Calculated properties

Compound; Symmetry; Case; Functional; Density of states within about 0.2 eV of the Fermi level [states/eV per atom]
AuAsTe4; C2/m; at 6 GPa; DFT-PBEsol; 0.432